Calculated properties

formula	symmetry	case	theory	remark	work function [eV]
La₃Ni₂Ge₂(100) surface	Immm	4.3 Å thick	hybrid DFT (HSE06)	-	3.20
scandium digermanide(001) surface	Cmcm	5.7 Å thick	DFT-PBEsol	-	4.08
KBiTe₂(101̄0) surface	R3̄m	5.2 Å thick	PBEsol+D3(BJ)	doubtful	4.70
Rh2CuAl8	C2/m	(010) surface, 20.4 Å film	HISS	-	4.40